monoclinic SiGe4C in Cm, no. 8 | DFT-PBEsol | E_form 0.30 eV atom⁻¹
tetragonal ScIrPdIn in I-4m2, no. 119 | RPA@r2SCAN | E_form -0.80 eV atom⁻¹
tetragonal CrCo5 in P4/mmm, no. 123 | DFT-r2SCAN | E_form 0.11 eV atom⁻¹
Ta2RhAl3 in P63/mmc | DFT-PBEsol | E_form -0.55 eV atom⁻¹
rhombohedral YSnN2 in R-3m, no. 166 | r2SCAN+D3(BJ)-ATM | E_form -0.61 eV atom⁻¹
monoclinic Al5NP3Sb in Cm, no. 8 | DFT-HSE06 | E_form -0.59 eV atom⁻¹
ZnZrN2 in I-42d | WC (remark: doubtful: it includes the strain energy of another functional's geometry) | E_form -0.92 eV atom⁻¹
monoclinic LuNbO4 in P2/c, no. 13 | DFT-PBEsol | E_form -3.20 eV atom⁻¹
triclinic SrCuAgGeS3Se in P1, no. 1 | DFT-HSE06 | E_form -0.87 eV atom⁻¹
rhombohedral InAl5P6 in R3, no. 146 | SCAN | E_form -0.68 eV atom⁻¹
monoclinic Mg4NbPN6 in Cm, no. 8 | PET-OMAD-S (machine-learned potential) | E_form -1.05 eV atom⁻¹
orthorhombic Ba2NiSi3 in Pmm2, no. 25 | MS-PBEl | E_form -0.35 eV atom⁻¹
YAlPAs in Cc | DFT-PBEsol | E_form -0.87 eV atom⁻¹
orthorhombic Sn5PbS2Se2Te2 in Amm2, no. 38 | DFT-HSE06 | E_form -0.34 eV atom⁻¹
cubic ordered Ti0.5Hf0.5Zn2 in F-43m, no. 216 | DFT-HSE06 | E_form -0.26 eV atom⁻¹
monoclinic SnSiS2Se2 in C2, no. 5 | DFT-PBEsol | E_form -0.43 eV atom⁻¹